We ran r²SCAN on Sr2Fe3O8 [P-1] and found that its density is 4.75 g/cc, its E_hull (compound itself excluded from the hull) is 26 meV per atom and its atomization energy per atom is 5.16 eV/atom.
When La3Mn4Sn4 [Immm] is calculated with r²SCAN, the density is 6.76 g/cc, the E_hull (compound itself excluded from the hull) is -12 meV per atom, the atomization energy per atom is 3.99 eV/atom and the N(E_F) is 0.49 per eV per atom.
We ran r2SCAN+rVV10 on Ag2Se [Pnma] and found that its density is 8.18 g/cc, its E_hull (compound itself excluded from the hull) is 12 meV per atom, its atomization energy per atom is 3.13 eV/atom and its N(E_F) is 0.03 per eV per atom. As measured, Ag2Se (P212121) has a cohesive energy of 2.91 eV per atom (heats of formation). As measured, Ag2Se (α, orthorhombic, P212121) has a density of 8.25 g/cm³ (pycnometric).
When Cs2Li2As [R-3m] is calculated with rev-vdW-DF2, the density is 3.03 g/cc, the E_hull (compound itself excluded from the hull) is 36 meV per atom and the N(E_F) is 0.36 per eV per atom.
We ran r2SCAN+rVV10 on CuPt-ordered Ga0.5Al0.5As [R3m] and found that its density is 4.53 g/cc, its E_hull (compound itself excluded from the hull) is 4 meV per atom and its atomization energy per atom is 3.74 eV/atom.
We ran r²SCAN on Sc3HfN4 [Pm-3m] and found that its density is 6.75 g/cc, its E_hull (compound itself excluded from the hull) is -1 meV per atom, its atomization energy per atom is 6.88 eV/atom and its N(E_F) is 0.14 per eV per atom.
We ran r²SCAN on Mg2PbN [P-3m1] and found that its density is 6.28 g/cc, its E_hull (compound itself excluded from the hull) is 182 meV per atom, its atomization energy per atom is 3.18 eV/atom and its N(E_F) is 0.29 per eV per atom.
We ran r2SCAN+rVV10 on Sb4As2Se3 [C2/m] and found that its density is 5.83 g/cc, its E_hull (compound itself excluded from the hull) is 76 meV per atom, its atomization energy per atom is 2.91 eV/atom and its N(E_F) is 0.04 per eV per atom.